Calculated properties

In2Al (space group C2/m)
functional: DFT (PBEsol)
volume: 22.7 Å³/atom

PtV5 (space group Cmmm)
functional: DFT (PBEsol)
elastic Debye temperature: 414.1 K

Sc4PdNi2Cu (space group R-3m)
functional: GAM
formation energy: -0.37 eV/atom

LiTaRuSi (space group F-43m)
functional: DFT (PBEsol)
elastic constant C44: 138.5 GPa
Poisson's ratio (Hill average): 0.290
longitudinal speed of sound in a polycrystal: 5.830 km/s
transverse speed of sound in a polycrystal: 3.170 km/s
elastic Debye temperature: 443.1 K

Sc2CH2 (space group P-3m1), -0.5% biaxial strain in the (0001) plane
functional: HSE06 hybrid DFT
computed band gap: 0.00 eV

Sc2MnAgC (space group P4/mmm), +0.5% uniaxial strain along [001]
functional: MACE-MPA-0 (machine-learned potential)
highest zone-centre vibration of the computed cell: 583.4 cm⁻¹
energy relative to the unstrained cell: 0.137 meV/atom
uniaxial stress, positive in tension: 0.547 GPa

Mg3O5Zn2 (space group C2/m), +1.5% biaxial strain in the (010) plane, other dimensions held
functional: r2SCAN meta-GGA
remark: without LO-TO splitting
highest zone-center phonon frequency: 553 cm-1

BBiCaO4 (space group C2/m)
functional: r²SCAN-L
computed band gap: 3.79 eV

Ba2SrAu (space group P4/mmm)
functional: WC
computed band gap: 0.00 eV

Ba4OP2 (space group Cmce), -1% biaxial strain in the (001) plane
functional: r²SCAN+SOC
energy relative to the unstrained cell: 1.211 meV/atom
mean in-plane stress, positive in tension: -0.614 GPa

Bi2KRbZn2 (space group P-3m1)
functional: PET-OMat-S (machine-learned potential)
bulk modulus: 19 GPa

AlCl6Cs2Li (space group Fm-3m)
functional: PET-OMAD-S+D3(BJ) (machine-learned potential)
formation energy: -2.00 eV/atom

Ir9Nb2Ti (space group P-3m1)
functional: r2SCAN meta-GGA
density: 18.48 g/cm³
mean distance to the nearest neighbour: 2.743 Å
lattice constant a: 5.500 Å
lattice constant c: 6.735 Å
mean distance from Ti to its 12 nearest neighbours: 2.745 Å
mean distance from Nb to its 12 nearest neighbours: 2.752 Å

AsSeBr (space group R3m)
functional: PET-OMat-S+D3(BJ) (machine-learned potential)
remark: without LO-TO splitting
highest zone-center phonon frequency: 262 cm-1

tungstenite (tungsten(IV) sulfide) (space group P6_3/mmc), -4.5% uniaxial strain along [1-100]
functional: r²SCAN+rVV10
energy relative to the unstrained cell: 30.39 meV/atom
uniaxial stress, positive in tension: -12.14 GPa

Cd2MgS3 (space group Immm), +1.5% shear strain between [010] and [001]
functional: r2SCAN meta-GGA
lowest optical phonon at the zone centre (negative if imaginary): 82.43 cm⁻¹
mean lattice thermal conductivity at 300 K: 2.740 W/(m K)
mean lattice thermal conductivity at 300 K with a single isotope of each element: 2.752 W/(m K)

CuLaSe3Sr (space group P2_1/m)
functional: DFT (PBEsol)
mean electron effective mass: 0.55 m_e

Al3AsBP3 (space group Pm)
functional: r²SCAN+SOC
remark: doubtful
mean electron effective mass: 0.30 m_e

CdGeI4 (space group P2/m)
functional: r²SCAN+rVV10
density: 5.346 g/cm³
mean distance to the nearest neighbour: 2.997 Å
mean distance from Ge to its 6 nearest neighbours: 3.002 Å
mean distance from Cd to its 6 nearest neighbours: 2.997 Å

Se3Sr2 (space group I4_1md), on the lattice of Ba2Se3
functional: HSE06 hybrid DFT
computed smallest direct gap: 1.523 eV

As3Nb4P (space group C2)
functional: HSE06 hybrid DFT
computed band gap: 0.00 eV

GeSi7VW3 (space group P4mm)
functional: rVV10
density of states within about 0.4 eV of the Fermi level: 0.248 states/eV per atom

Hg2Zn3SSe4 (space group R3m), +3.6% biaxial strain in the (11-20) plane
functional: r2SCAN meta-GGA
remark: doubtful: the gap is so narrow that the bands may be crossed or inverted
computed smallest direct gap: 0.017 eV

K2LiNaTe4Zn2 (space group C222)
functional: r²SCANh
computed band gap: 2.26 eV

LuTi2InC (space group P4/mmm)
functional: DFT (PBEsol)
density of states within about 0.2 eV of the Fermi level: 0.718 states/eV per atom
shear modulus (Hill average): 94.23 GPa
Young's modulus (Hill average): 228.2 GPa
elastic constant C11: 284.0 GPa
elastic constant C12: 82.36 GPa
elastic constant C13: 43.41 GPa

Y2FeZnC (space group P4/mmm), +1.2% uniaxial strain along [110]
functional: r2SCAN meta-GGA
mean transverse strain: -0.352 %

PtTa (space group Amm2), on the lattice of MoPt
functional: MACE-MPA-0 (machine-learned potential)
lowest optical phonon at the zone centre (negative if imaginary): 94.86 cm⁻¹

AuBrCa2O2 (space group R-3m)
functional: DFT-LDA
lowest optical phonon at the zone centre (negative if imaginary): 76.70 cm⁻¹

GeTa (space group Fm-3m)
functional: r²SCAN-L
computed band gap: 0.00 eV

AtBa2CsO6 (space group R-3), on the lattice of RbBa2O6At
functional: HSE06 hybrid DFT
remark: without LO-TO splitting
highest zone-center phonon frequency: 691 cm-1

Ba4LiZn3Ge4 (space group I-42m)
functional: PET-OMat-S (machine-learned potential)
remark: without LO-TO splitting
highest zone-center phonon frequency: 347 cm-1

AgAsS4Zn (space group I-4)
functional: HSE06 hybrid DFT
computed smallest direct gap: 2.859 eV